First-principles data

Task: estimate the PBEsol result for orthorhombic TaNbW2Mo2 (space group Amm2) (uniaxial strain ε = -1% along [010]).
Answer: density of states within about 0.2 eV of the Fermi level 0.475 states/eV per atom, energy relative to the unstrained cell 1.577 meV/atom and uniaxial stress, positive in tension -2.950 GPa

Task: estimate the r²SCAN+rVV10 result for Ni2In3 (space group P-3m1) (-2% biaxial strain in the (0001) plane).
Answer: density of states within about 0.2 eV of the Fermi level 0.312 states/eV per atom

Q: What does revPBE give for tetragonal RuCu (space group P4/mmm)?
A: The density of states within about 0.2 eV of the Fermi level is 1.461 states/eV per atom and the mean Fermi velocity is 3.545 10⁵ m/s.

Task: estimate the PBEsol result for monoclinic LuZr (space group Cm).
Answer: density of states within about 0.2 eV of the Fermi level 1.208 states/eV per atom